Computed values

When Na$_{2}$ZnS$_{2}$ in Ibam, No. 72 is calculated with r²SCAN, the volume is 20.9 Å³ per atom.